First-principles data

Calculations on Pd in place of one Sc atom 4.8 Å below the Sc-terminated ScSi(010) surface (axes c < a < b) with BEEF-vdW on rescaled rev-vdW-DF2 geometries (remark: the same calculation in rev-vdW-DF2 missed its lab check on pure metals) yield a formation energy of substitutional Pd on the Sc site (referenced to the elemental solids) of 1.41 eV.

Calculations on Rh in place of one Ir atom in the top plane of the Ir(100) surface with RPBE on rescaled rev-vdW-DF2 geometries (remark: the same calculation in rev-vdW-DF2 missed its lab check on pure metals; the real surface reconstructs, unlike this one) yield a formation energy of substitutional Rh on the Ir site (referenced to the elemental solids) of -0.30 eV and a ΔE_seg (this site minus the equivalent site at 3.8 Å depth) of -0.21 eV.

Calculations on Rh in place of one Al atom in the top plane of the Al/Rh-terminated RhAl(110) surface with r2SCAN+rVV10 on rescaled rev-vdW-DF2 geometries (remark: the same calculation in rev-vdW-DF2 missed its lab check on pure metals) yield a formation energy of substitutional Rh on the Al site (referenced to the elemental solids) of 2.79 eV and a ΔE_seg (this site minus the equivalent site at 4.3 Å depth) of -0.58 eV.

Calculations on Ir_Ti in Ti(0001) (site depth 2.2 Å) with rev-vdW-DF2 (remark: this method missed its lab check on pure metals; magnetic, but relaxed without spin) yield a formation energy of substitutional Ir on the Ti site (referenced to the elemental solids) of -1.38 eV and a ΔE_seg (this site minus the equivalent site at 4.5 Å depth) of 0.11 eV.

With rev-vdW-DF2, we obtain for Pt_Ni in NiSi(010) (Ni/Si-terminated, site depth 0.1 Å) (lattice parameters b < a < c) (remark: this method missed its lab check on pure metals) an E_f(Pt_Ni) vs. solid Pt and FM bulk Ni of -0.48 eV and a ΔE_seg (this site minus the equivalent site at 5.0 Å depth) of -0.31 eV.

With PBEsol on r2SCAN geometries, we obtain for amorphous Ni50Ta50 with one Ta atom replaced by Ti (mean of the per-site values) (remark: not checked against measurements; a learned potential made the glass; only 2 sites gave a value) a substitution energy relative to bulk Ti and bulk Ta of -0.38 eV.

With r2SCAN meta-GGA, we obtain for substitutional vanadium on an nickel site in a-Ni60Nb40 (mean of the per-site values) (remark: not checked against measurements; a learned potential made the glass; only 2 sites gave a value) a substitution energy relative to bulk V and bulk Ni of 0.71 eV.

With r2SCAN+rVV10 on rescaled rev-vdW-DF2 geometries, we obtain for S-substituted C54-TiSi2(131) (one Ti site, 4.6 Å below the Si/Ti-terminated surface) (lattice parameters a < b < c, S moves off the lattice site on relaxation) (remark: the same calculation in rev-vdW-DF2 missed its lab check on pure metals) a substitution energy of S for Ti (S referenced to gas-phase H2S minus H2, Ti to solid Ti) of 3.81 eV.

With RPBE on r2SCAN geometries, we obtain for Nb on Ru's site in amorphous Ru72B28 (mean over sites) (remark: not checked against measurements; a learned potential made the glass) a substitution energy relative to bulk Nb and bulk Ru of -0.89 eV.

With PBEsol on r2SCAN geometries, we obtain for Bi on W's site in amorphous Ta40W35Si25 (mean over sites) (remark: not checked against measurements; a learned potential made the glass; only 2 sites gave a value) a substitution energy relative to bulk Bi and bulk W of 2.67 eV.

Calculations on amorphous Ru80P20 with one Ru atom replaced by Au (mean of the per-site values) with RPBE on r2SCAN geometries (remark: not checked against measurements; a learned potential made the glass) yield a substitution energy relative to bulk Au and bulk Ru of 0.83 eV.

Calculations on Sn-substituted tetragonal MoSi2(110) (one Mo site, 4.6 Å below the Mo/Si-terminated surface) with RPBE on rescaled rev-vdW-DF2 geometries (remark: the same calculation in rev-vdW-DF2 missed its lab check on pure metals) yield a substitutional energy of Sn at the Mo site (reference states: crystalline α-Sn and Mo) of 5.62 eV.

Calculations on the Al-terminated Al3Ti(110) surface with one Al atom at 1.1 Å depth replaced by Sc with r2SCAN+rVV10 on rescaled rev-vdW-DF2 geometries (remark: the same calculation in rev-vdW-DF2 missed its lab check on pure metals) yield a formation energy of substitutional Sc on the Al site (referenced to the elemental solids) of 0.54 eV and a ΔE_seg (this site minus the equivalent site at 4.0 Å depth) of -0.13 eV.

With rev-vdW-DF2, we obtain for the ZrSi2(021) slab with one H atom substituted at the Zr site 4.3 Å below its Si-terminated surface (axes c < a < b, H sits at the side of the vacancy, whose formation is included) (remark: this method missed its lab check on pure metals) an E_f(H_Zr) with μ_H = ½ E(H2, g) and μ_Zr from bulk Zr of 4.59 eV and a ΔE_seg (this site minus the equivalent site at 4.6 Å depth) of 0.12 eV.

Calculations on Ir_Ru in Ru(0001) (site depth 2.1 Å) with rev-vdW-DF2 (remark: this method missed its lab check on pure metals) yield a formation energy of substitutional Ir on the Ru site (referenced to the elemental solids) of -0.06 eV and a ΔE_seg (this site minus the equivalent site at 4.2 Å depth) of 0.17 eV.

With PBEsol on r2SCAN geometries, we obtain for amorphous Cu50Ta50 with one Ta atom replaced by Pd (mean of the per-site values) (remark: not checked against measurements; a learned potential made the glass; only 2 sites gave a value) a substitution energy relative to bulk Pd and bulk Ta of -0.45 eV.